- Al (Fm-3m), diffusion of aluminum-site indium via aluminum vacancies, path: the lowest for long-range travel: r2SCAN (remark: the same calculation in PBEsol missed its lab check) lowest eigenvalue of the saddle-point elastic dipole tensor relative to the orientation-averaged ground state (positive for lattice expansion) -0.5 eV, middle principal value of the elastic dipole difference between the transition state and the orientational average of the ground state, positive for expansion 1.9 eV, maximum eigenvalue of the elastic dipole difference P_saddle − ⟨P_gs⟩, with ⟨ ⟩ the average over orientations (positive = expansive) 5.9 eV
- beta-Ga2O3 (C2/m), interstitial arsenic (As_{i}) diffusion, path: the lowest for long-range travel along one line, charge +3: HSE06 (remark: a rival form or path lies close; not checked against measurements) lowest eigenvalue of the saddle-point elastic dipole tensor relative to the orientation-averaged ground state (positive for lattice expansion) -17.1 eV, middle principal value of the elastic dipole difference between the transition state and the orientational average of the ground state, positive for expansion -15.0 eV, maximum eigenvalue of the elastic dipole difference P_saddle − ⟨P_gs⟩, with ⟨ ⟩ the average over orientations (positive = expansive) 11.7 eV
- wurtzite GaN (P63mc), Hf migration by the vacancy mechanism, path: the lowest for long-range travel within one plane, on Ga's site, paired with a vacancy of Ga, charge -2: PBEsol (remark: a rival form or path lies close; not checked against measurements) lowest eigenvalue of the saddle-point elastic dipole tensor relative to the orientation-averaged ground state (positive for lattice expansion) -11.2 eV, middle principal value of the elastic dipole difference between the transition state and the orientational average of the ground state, positive for expansion 3.0 eV, maximum eigenvalue of the elastic dipole difference P_saddle − ⟨P_gs⟩, with ⟨ ⟩ the average over orientations (positive = expansive) 10.2 eV
- sinoite (Si2N2O), interstitial chlorine (Cl_{i}) diffusion, path: the lowest for long-range travel along one line, charge -1: r2SCAN (remark: not checked against measurements) lowest eigenvalue of the saddle-point elastic dipole tensor relative to the orientation-averaged ground state (positive for lattice expansion) -5.2 eV, middle principal value of the elastic dipole difference between the transition state and the orientational average of the ground state, positive for expansion 3.4 eV, maximum eigenvalue of the elastic dipole difference P_saddle − ⟨P_gs⟩, with ⟨ ⟩ the average over orientations (positive = expansive) 6.1 eV
- hexagonal La2O3 (P-3m1), K migration by the interstitial mechanism, path: the lowest for long-range travel within one plane, charge +1: r2SCAN (remark: not checked against measurements) lowest eigenvalue of the saddle-point elastic dipole tensor relative to the orientation-averaged ground state (positive for lattice expansion) -1.7 eV, middle principal value of the elastic dipole difference between the transition state and the orientational average of the ground state, positive for expansion 4.6 eV, maximum eigenvalue of the elastic dipole difference P_saddle − ⟨P_gs⟩, with ⟨ ⟩ the average over orientations (positive = expansive) 25.5 eV
- Pt (Fm-3m), Pt migration by the vacancy mechanism, path: a nearest-neighbour hop: RPBE (remark: the same calculation in PBEsol missed its lab check) lowest eigenvalue of the saddle-point elastic dipole tensor relative to the orientation-averaged ground state (positive for lattice expansion) 0.4 eV, middle principal value of the elastic dipole difference between the transition state and the orientational average of the ground state, positive for expansion 2.6 eV, maximum eigenvalue of the elastic dipole difference P_saddle − ⟨P_gs⟩, with ⟨ ⟩ the average over orientations (positive = expansive) 9.5 eV
- 4H-SiC, interstitial germanium (Ge_{i}) diffusion, path: the lowest for long-range travel within one plane, charge +2: r2SCAN (remark: a rival form or path lies close; not checked against measurements) lowest eigenvalue of the saddle-point elastic dipole tensor relative to the orientation-averaged ground state (positive for lattice expansion) -3.5 eV, middle principal value of the elastic dipole difference between the transition state and the orientational average of the ground state, positive for expansion 0.3 eV, maximum eigenvalue of the elastic dipole difference P_saddle − ⟨P_gs⟩, with ⟨ ⟩ the average over orientations (positive = expansive) 10.9 eV
- C (Fd-3m), Ge migration by the interstitial mechanism, path: the lowest for long-range travel, charge 0: r2SCAN (remark: a change of spin could lower the barrier; this method missed its lab check) lowest eigenvalue of the saddle-point elastic dipole tensor relative to the orientation-averaged ground state (positive for lattice expansion) -40.8 eV, middle principal value of the elastic dipole difference between the transition state and the orientational average of the ground state, positive for expansion 11.6 eV, maximum eigenvalue of the elastic dipole difference P_saddle − ⟨P_gs⟩, with ⟨ ⟩ the average over orientations (positive = expansive) 39.2 eV
- Nb (Im-3m), interstitial boron (B_{i}) diffusion, path: the lowest for long-range travel: RPBE (remark: an unconfirmed saddle; the same calculation in PBEsol missed its lab check) lowest eigenvalue of the saddle-point elastic dipole tensor relative to the orientation-averaged ground state (positive for lattice expansion) -6.6 eV, middle principal value of the elastic dipole difference between the transition state and the orientational average of the ground state, positive for expansion 3.8 eV, maximum eigenvalue of the elastic dipole difference P_saddle − ⟨P_gs⟩, with ⟨ ⟩ the average over orientations (positive = expansive) 3.8 eV
- zinc-blende SiGe, interstitial hafnium (Hf_{i}) diffusion, an ordered alloy, path: the lowest for long-range travel, charge 0: HSE06 (remark: a change of spin could lower the barrier; not checked against measurements) lowest eigenvalue of the saddle-point elastic dipole tensor relative to the orientation-averaged ground state (positive for lattice expansion) 0.3 eV, middle principal value of the elastic dipole difference between the transition state and the orientational average of the ground state, positive for expansion 4.3 eV, maximum eigenvalue of the elastic dipole difference P_saddle − ⟨P_gs⟩, with ⟨ ⟩ the average over orientations (positive = expansive) 16.4 eV
- m-ZrO2, diffusion of zirconium-site germanium via zirconium vacancies, path: the lowest for long-range travel along one line, charge -4: HSE06 (remark: a rival form or path lies close; not checked against measurements) lowest eigenvalue of the saddle-point elastic dipole tensor relative to the orientation-averaged ground state (positive for lattice expansion) -14.2 eV, middle principal value of the elastic dipole difference between the transition state and the orientational average of the ground state, positive for expansion -8.3 eV, maximum eigenvalue of the elastic dipole difference P_saddle − ⟨P_gs⟩, with ⟨ ⟩ the average over orientations (positive = expansive) 10.1 eV
- alpha-BeO, interstitial phosphorus (P_{i}) diffusion, path: the lowest for long-range travel, charge -1: HSE06 (remark: a rival form or path lies close; not checked against measurements) lowest eigenvalue of the saddle-point elastic dipole tensor relative to the orientation-averaged ground state (positive for lattice expansion) -10.8 eV, middle principal value of the elastic dipole difference between the transition state and the orientational average of the ground state, positive for expansion 1.8 eV, maximum eigenvalue of the elastic dipole difference P_saddle − ⟨P_gs⟩, with ⟨ ⟩ the average over orientations (positive = expansive) 12.8 eV